{"compound": "HfZrO4", "space_group": "Pc", "system": "Sc on Hf's site next to Y on Hf's site, polar orthorhombic phase, Hf and Zr in alternate (001) planes, charge 0, atom: O with 2 Zr at 2.07 to 2.20 Å, 1 Sc at 2.09 Å and 1 Y at 2.30 Å, 2.1 Å from the defect", "method": "r2SCAN meta-GGA", "O Bader charge q (ground state) [e]": -1.35, "Bader charge difference Δq of O (defective minus pristine crystal) [e]": -0.01}
{"compound": "α-cristobalite SiO2(101) in reconstructed form, with surface NH2, after F substitution of 2.5 NH2 per nm²", "system": "reaction NH2(surface) + HF(g) → F(surface) + NH3(g), simulation cell with a 1.63 nm² cross-section parallel to the surface", "method": "r2SCAN+rVV10", "remark": "not checked against measurements; the surface is metastable, as it has a lower form", "ΔEr averaged over coverage from 0 to this value [eV]": -0.84, "average reaction energy from 1.2 per nm² to this coverage [eV]": -0.84}